First-principles data

With DFT (r2SCAN), we obtain for La2IrAg in P21/m a cell volume per atom of 26.6 Å3/atom.
Calculations on NaLiCN2 in P4/nmm with r2SCAN+rVV10 yield a cell volume per atom of 12.1 Å3/atom.